## tetragonal ScNbSi (100) [P4/nmm, no. 129], slab thickness = 3.8 Å
HSE06 results
work function φ: 3.40 eV

## tetragonal Ru2GeSn (110) [P4/mmm, no. 123], slab thickness = 8.7 Å
MACE-MPA-0 (machine-learned potential) results
γ_surf: 1.00 J m⁻²

## La2AgCu3As4 [P-4m2], neutral La vacancy, 30-atom cell
r²SCAN results
DOS within ~0.4 eV of EF: 0.270 states/eV per atom

## C11b Cr2Al [I4/mmm, no. 139], substitutional rhodium on the chromium site, 1 out of 18
r2SCAN-L results
DOS within ~0.4 eV of EF: 0.711 states/eV per atom

## monoclinic BaCaCuO3 [C2/m, no. 12]
GGA-PBEsol results
mean atomic volume: 14.3 Å^3/atom

## GaAlNP [Cm], Te substituting for P (site 2 of 3), 1 in 9
r²SCAN results
unit-cell parameter a: 13.23 Å
cell parameter along the b axis: 3.531 Å
cell parameter along the c axis: 8.292 Å
average of the 4 shortest interatomic distances from the doping site: 2.550 Å
ΔV/V (per-atom volumes): 2.821 %

## orthorhombic KNaTa2O6 [Amm2, no. 38], neutral oxygen vacancy defect (2-fold site), 40 atoms/cell
r2SCAN+D3(BJ)-ATM results
remark: doubtful: the moment doesn't fit the electron count, so bands are partly filled on this k-mesh
theoretical widest gap in the density of states around EF: 2.331 eV
theoretical energy gap between occupied and unoccupied states: 0.000 eV

## orthorhombic Sr2PdNi3Ge4 [C222, no. 21], substitutional arsenic on the germanium site (site 1 of 3), 1 out of 12
rev-vdW-DF2 results
DOS within ~0.4 eV of EF: 0.574 states/eV per atom

## Ba2SbSnP [P21/m], (100) surface, 7.4 Å film
GGA-PBEsol results
E_vac − E_CBM: 2.68 eV

## tetragonal Cs2NiCl5 (100) [I4mm, no. 107], slab thickness = 14.4 Å
HISS results
total magnetic moment per atom: 0.12 μ_B/atom

## SnGe2Si13 [P-42m], neutral O interstitial, 32-atom cell
r²SCAN results
theoretical widest gap in the density of states around EF: 0.621 eV
theoretical energy gap between occupied and unoccupied states: 0.621 eV

## monoclinic Ca4Zn2N2BiSb [Pm, no. 6]
r²SCAN results
density: 4.858 g/cm³
average nearest-neighbor distance ⟨dNN⟩: 2.248 Å
unit-cell parameter a: 6.931 Å
cell parameter along the b axis: 4.046 Å
cell parameter along the c axis: 8.340 Å
∠(a, c) of the conventional cell: 108.2 °

## skutterudite EuFe4Sb12, substitutional chromium on the iron site, 1 out of 8
PET-OMat-S (machine-learned potential) results
remark: not the ground state
substitutional energy: 0.57 eV

## Fe2PtNi6 [C2/m]
EAM (force field) results
mean atomic volume: 11.2 Å^3/atom

## tetragonal LiSr2CuO4 [P4/mmm, no. 123], neutral copper vacancy defect, 32 atoms/cell
r²SCAN results
mean outward displacement of first-shell atoms from the defect site: 0.220 Å
maximum host-atom displacement: 0.220 Å

## rhombohedral LaHf2Zn9 [R-3m, no. 166]
r²SCAN results
DOS within ~0.4 eV of EF: 0.617 states/eV per atom

## rhombohedral Ga5N4As [R3m, no. 160], neutral gallium vacancy defect (site 5 of 5), 30 atoms/cell
LDA results
DOS within ~0.4 eV of EF: 0.177 states/eV per atom

## monoclinic Hf2ZrTiTe8 [C2/m, no. 12], nanosheet, 1-layer
HSE03 results
remark: doubtful
work function φ: 4.81 eV

## CdSiN2 [Pna21], (010) surface, 13.3 Å film
LDA results
E_vac − E_CBM: 4.40 eV

## triclinic Ba3Sr3Ca8 [P-1, no. 2], neutral barium vacancy defect (next to 2 Ba, 6 Ca and 4 Sr), 28-atom host supercell, chemical potentials taken from the elemental phases
SCAN+rVV10 results
remark: doubtful: it includes the strain energy of another functional's geometry
defect formation energy: 1.08 eV

## hexagonal MgCu3Zn2 [P63/mmc, no. 194]
HSE06 results
remark: doubtful: it includes the strain energy of another functional's geometry
E_form: -0.10 eV per atom

## baddeleyite-type TaNO, substitutional antimony on the nitrogen site, 1 out of 16
r²SCAN results
remark: doubtful: the cell isn't fully relaxed
substitutional energy: 9.73 eV

## skippenite (Bi2Se2Te) [R-3m], Ge substituting for Se, 1 in 14
HSE06+D3(BJ) results
substitutional energy: 2.09 eV

## cubic Ti8V3CrIr4 [Pm-3m, no. 221]
GGA-PBEsol results
E_form: -0.55 eV per atom

## monoclinic VFe5C2 [P21, no. 4]
r2SCAN+rVV10 results
remark: doubtful
mean atomic volume: 9.8 Å^3/atom

## Pd3Se2 [R3]
HSE06 results
DOS within ~0.4 eV of EF: 0.292 states/eV per atom

## monoclinic In4Ga3P6As [Cm, no. 8]
HSE06 results
theoretical widest gap in the density of states around EF: 1.080 eV
theoretical energy gap between occupied and unoccupied states: 1.080 eV

## tetragonal LaYSc8Ni10 [I4/mmm, no. 139]
MACE-MPA-0 (machine-learned potential) results
E_form: -0.44 eV per atom

## monoclinic Y4Ga2SnGe3 [Cm, no. 8]
r²SCAN results
speed of sound (shear waves, polycrystal): 2.559 km s⁻¹
Debye temperature ΘD from the average sound velocity: 300.3 K

## Fe3Co4Al [P4/mmm], Ru substituting for Co, 1 in 16
GGA-PBEsol results
unit-cell parameter a: 3.985 Å
cell parameter along the c axis: 5.646 Å
average of the 14 shortest interatomic distances from the doping site: 2.630 Å
ΔV/V (per-atom volumes): 1.155 %

## tetragonal BaRu2BP [I4mm, no. 107], neutral boron interstitial, 25 atoms/cell
r²SCAN results
maximum host-atom displacement: 0.444 Å

## monoclinic Mn2As2O7 (110) [C2/m, no. 12], slab thickness = 15.7 Å
r²SCAN results
remark: not the ground state
E_vac − E_CBM: 4.19 eV